First-principles data

According to GGA-PBEsol, O at the asymmetric 61.9° grain boundary (1 -5 5)/(-7 -1 1) (Σ17) in bcc Mo (lowest arrangement found, 1.41 solute atoms per nm²) (remark: not checked against measurements; the solute changed the boundary's structure) has a Ē_seg per solute atom from the most stable bulk Mo site, negative if bound of -2.57 eV.